First-principles data

Q: What does r²SCAN + spin-orbit coupling give for ZrCeSrBaO6 in P-1?
A: The r2SCAN-calculated gap including spin-orbit effects is 2.54 eV.

Q: What does DFT (r2SCAN) give for Pd14SbAs in Amm2?
A: The minimum Pd–As interatomic distance is 2.60 Å, the minimum Pd–Sb interatomic distance is 2.69 Å and the dNN(Pd–Pd) is 2.70 Å.

Task: estimate the DFT (r2SCAN) result for V2InNa3O8 in C2/m.
Answer: mean Na Bader volume 8.7 Å³, mean In Bader volume 11.6 Å³, mean V Bader volume 7.6 Å³ and mean O Bader volume 16.5 Å³

Task: estimate the r²SCAN+U shifted to the HSE06 gap result for CaFeO3 in P-1.
Answer: calculated optical absorption onset relative to Eg 0.11 eV, direct-transition absorption onset at α = 10 × 10⁴ cm⁻¹ 3.25 eV, direct absorption coefficient at 589 nm 0.00 per μm and limiting efficiency of a 0.5-micrometre-thick solar cell based on the direct absorption spectrum 10.0 %

Q: What does DFT (r2SCAN) give for Au4PdSr2Ge3 in P-4m2?
A: The hyperbolic spectral bandwidth Δ(ħω) is 0.00 eV and the average interband dielectric loss factor ε″ over the 800–2500 nm band is 26.

Task: estimate the DFT (r2SCAN) result for AlCu2Pd8 in C2/m.
Answer: absorption cross section per particle volume (C_abs/V) for a small sphere immersed in water, 400 to 700 nm 17 μm²/μm³ and absorption cross section per particle volume (C_abs/V) for a small sphere immersed in water, 700 to 1350 nm 3.9 μm²/μm³

Task: estimate the DFT (r2SCAN) result for RuB in P63/mmc.
Answer: plasma frequency 5.71 eV, vF,rms 7.32 ×10⁵ m/s, resistivity–mean free path product (ρλ) 11.1 ×10⁻¹⁶ Ω m², lowest plasma frequency ωp 2.90 eV, ħω_p (max) 6.69 eV and ρ0λ along the best axis 8.09 ×10⁻¹⁶ Ω m²

Task: estimate the DFT (r2SCAN) result for IrRhCoTa in Pmmm.
Answer: rigidity modulus 141 GPa, E 360 GPa, negative ratio of transverse to axial strain 0.27, crystal density 15.9 g/cm^3, modulus of hydrostatic compression 263 GPa and universal anisotropy 0.72